Task: estimate the OFR2 result for W2MoSe2Te4 (P3m1) (remark: doubtful: it includes the strain energy of another functional's geometry).
Answer: formation energy per atom -0.28 eV per atom

Q: What does PET-MAD-S 1.6 (machine-learned potential) give for orthorhombic Cu2CdSnTe4 (Pmm2)?
A: The formation energy per atom is -0.26 eV per atom.

Task: estimate the r2SCAN+D3(BJ)-ATM+SOC result for triclinic C14H4Cl6N4 (P-1).
Answer: formation energy per atom -0.05 eV per atom

Q: What does r2SCAN+rVV10 give for trigonal CdMg3Zn4Se8 (P3m1)?
A: The formation energy per atom is -1.03 eV per atom.

Task: estimate the SevenNet-0 (machine-learned potential) result for hexagonal HfZr5N6 (P-62m).
Answer: formation energy per atom -1.43 eV per atom

Q: What does HSE give for LaPt2As (I-42d)?
A: The formation energy per atom is -0.98 eV per atom.

Q: What does AM05 give for LuCo2In (Pmma) (remark: doubtful: it includes the strain energy of another functional's geometry)?
A: The formation energy per atom is -0.22 eV per atom.

Task: estimate the optB88-vdW result for orthorhombic molybdenum diphosphide (Cmc21) (remark: doubtful: it includes the strain energy of another functional's geometry).
Answer: formation energy per atom -0.51 eV per atom